DFT results

formula & symmetry & system & theory & result \\
\hline
Co2PtNi3 & P3m1 & -2.4% biaxial strain in the (0001) plane & DFT-PBEsol & volume per atom 11.1 Å^3/atom \\
hafnium titanium sulfide Hf$_{3}$TiS$_{8}$ & - & two-dimensional (2D) nanosheet & DFT-HSE06 & theoretical E$_{gap}$ 1.58 eV \\